With LAK on r2SCAN geometries, we obtain for an In atom (bonded to 5 O; 2.80 Å from the defect) at an O vacancy (charge +2; the missing O was bonded to 3 In and 1 Ga; nearest metals In at 2.0 Å, In at 2.2 Å, Ga at 2.8 Å, In at 2.8 Å and In at 3.5 Å) in amorphous phase of InGaZnO₄ (270 K/ps quench) (remark: such values missed their lab check, which had only other elements; a learned potential made the glass; the structure isn't a minimum in HSE06; includes a lasting rearrangement of the glass) a ¹¹⁵In NQCC (C_Q) of 320 MHz.
With PBEsol + a Boltzmann-Landauer line model, we obtain for a polycrystalline C11b WSi2 interconnect line with a 2 nm nonconducting liner (AR = 2 (depth/width), T = 295 K, fully diffuse walls (p = 0), grain size equal to line width) (remark: not checked against measurements; some of the line model's inputs missed their lab checks; the grain boundaries' resistance may depend on the cell; the grain boundaries' resistance may not be converged; another form of a grain boundary would change it) a linear resistance (R per unit length) of the line in a 10 nm wide trench of 32100 Ω/μm, a linear resistance (R per unit length) of the line in a 15 nm wide trench of 6350 Ω/μm, a linear resistance (R per unit length) of the line in a 20 nm wide trench of 2280 Ω/μm and a linear resistance (R per unit length) of the line in a 50 nm wide trench of 123 Ω/μm.
With r2SCAN+SOC, we obtain for CdMo₆S₈ (cadmium molybdenum sulfide) in R3̄, #148 (crystal structure from r2SCAN) an average Fermi velocity of 1.81 ×10⁵ m/s.
Calculations on the reaction COOH* → COH* + O* on Ir(211) with optB88-vdW//rev-vdW-DF2 (remark: not checked against measurements) yield a surface reaction energy ΔE, each adsorbate in its own cell of -0.12 eV.
Calculations on HfCl4 adsorbed on disordered RuO2 layer on Ru(0001), with 3.8 OH per nm² (a model of ruthenium's native oxide) (1.57 nm² cell) with r2SCAN+rVV10 (remark: includes a change of the surface's moments; one patch of a glass that a learned potential made) yield an adsorption-induced dipole moment per cell, positive if its positive end points away from the surface of -0.51 e Å, an adsorption-induced work function change of 0.59 eV, a ZPE correction to the adsorption energy of 0.03 eV and an entropy of adsorption in the harmonic approximation at 250 °C and 1 bar of -182 J/(mol K).
Calculations on Rh2Si in Pnma (stoichiometric crystal) with RPBE + transition-state theory with r2SCAN vibrations (remark: the same calculation in r2SCAN missed its lab check on diffusion in compounds; a lower path may exist) yield an activation energy for net-transport (non-tracer) diffusion of whole formula units along the a axis at 300 °C of 3.80 eV, a lg(D_∥a/(cm²/s)) for net, non-tracer transport of complete formula units, T = 100 °C of -50.6, a lg(D_∥a/(cm²/s)) for net, non-tracer transport of complete formula units, T = 300 °C of -32.8 and a lg(D_∥a/(cm²/s)) for net, non-tracer transport of complete formula units, T = 400 °C of -27.8.
With PBEsol ΔSCF on r2SCAN+rVV10 geometries, we obtain for an O atom (bonded to C and Si; one of 3 alike) of gaseous (3-aminopropyl)triethoxysilane (APTES) (molecule in isolation) an O 1s BE (vs. E_vac, one-point calibration to experiment) of 537.40 eV and an O 1s chemical shift referenced to the oxygen atom bonded to 2 H in the free H₂O molecule of -2.50 eV.
Calculations on P42/nmc tetragonal Hf₀.₅Zr₀.₅O₂, Ca on 3.12% of cation sites, compensating O vacancies on 1.56% of O sites (epitaxially strained to the (001) plane of the polar phase at -2% biaxial strain, in its own lowest-energy orientation, single Zr₁₆Hf₁₅CaO₆₃ SQS) with HSE06 on r2SCAN+rVV10 geometries (remark: not checked against measurements) yield a calculated energy gap (counting any defect levels) of 5.57 eV.
Calculations on the coincidence interface of tetragonal MoSi2(110) with TiN(001) (coincidence-site match of 6:12 surface cells, θ = 1.7°, TiN strain 2.7%, -3.8%) with RPBE (remark: the same calculation in r2SCAN missed its lab check; an idealized interface; the partner is strained, as a thick film wouldn't be) yield a work of adhesion, W_ad of 0.73 J/m2.
Calculations on nitrogen vacancy near the Al₂O₃/GaN(0001) interface (1.5 Å into the GaN from interface 1, the Ga face, (0001), of GaN against Al2O3, at a site bonded to 4 Ga, Fermi level at the VBM of GaN, against N2 molecules) with r²SCAN (remark: one site in one model; not converged with the cell's size; not checked against measurements) yield a formation energy (q = -2) of 9.66 eV and a formation energy (q = -3) of 13.17 eV.
With HISS, we obtain for an O vacancy in amorphous In-Ga-Zn oxide (In:Ga:Zn = 5:1:6) (162-atom sample no. 4, Fermi level at the conduction band minimum, against ½O2) (remark: a learned potential made the glass; not checked against measurements) a sum of the lowest formation energy and the long-range migration barrier, charge +2 of 4.54 eV.
With dielectric-dependent range-separated hybrid r2SCAN, we obtain for free-standing monolayer 1T-PtSe2 a calculated band gap energy of 2.47 eV.
Calculations on Al(C2H5)2(EtCp) adsorbed on Al/Ir-terminated IrAl(110) with optB88-vdW//rev-vdW-DF2 (remark: the same calculation in rev-vdW-DF2 missed its lab check on binding energies) yield a Gibbs free energy change on adsorption (harmonic) at 200 °C and 10 Pa of -1.35 eV, a Gibbs free energy change on adsorption (harmonic) at 300 °C and 10 Pa of -1.00 eV and a Gibbs free energy change on adsorption (harmonic) at 400 °C and 10 Pa of -0.64 eV.
With ωB97M-V/C-PCM//B3LYP-D4 with no outer waters and a literature proton hydration energy, we obtain for the aqueous deprotonation reaction [AlF₂(H₂O)₄]⁺ → [AlF₂(OH)(H₂O)₃] + H⁺ (remark: the same calculation in ωB97M-V/SMD missed its lab check) an acidity constant pK_a at 25 °C of 2.8.
Calculations on B3-type Al₀.₆₇Sc₀.₃₃N with B at 12.5% cation-site occupancy (fully relaxed, single Al₂₆Sc₁₆B₆N₄₈ SQS) with r2SCAN+rVV10 yield an effective number of nearest neighbors of N of 3.2 and a mean interatomic distance from N to its bonded neighbors of 1.837 Å.
Calculations on e + GeClI₃ → Cl + GeI₃+ + 2e (dissociative ionization, gas phase) with B2GP-PLYP-D3(BJ)//ωB97X-D3(BJ) (remark: not checked against measurements) yield a thermodynamic threshold (T = 0 K) of 10.99 eV.